DFT results

With r2SCAN meta-GGA, we obtain for marcasite-type RuAs₂ (uniaxially strained by +3% along [001], zero transverse strain) a strain energy of 11.38 meV atom⁻¹ and an applied uniaxial stress (σ > 0 for tension) of 7.097 GPa.
With r2SCAN+D4, we obtain for monoclinic Al₈CdCaO₁₄ (space group C2) a highest Gamma-point phonon wavenumber of the calculated cell of 939.4 cm⁻¹ and an enthalpy of mixing ΔH_mix from the C2/c end members CaAl₄O₇ and CdAl₄O₇ of 1.945 meV atom⁻¹.
Calculations on monoclinic Nb₂Ta₂Hf₄Si₃Ge (space group C2) with r2SCAN meta-GGA yield a D_calc of 10.99 g/cm³, a mean NN distance of 2.726 Å, a unit-cell edge length a of 5.410 Å, a unit-cell parameter b of 14.64 Å, a lattice parameter c of 5.410 Å and a β angle of the conventional unit cell of 91.17 degrees.
Calculations on rhombohedral SnPbNa₂Cl₆ (space group R3) with r2SCAN meta-GGA yield a mean atomic volume of 28.7 Å³ per atom.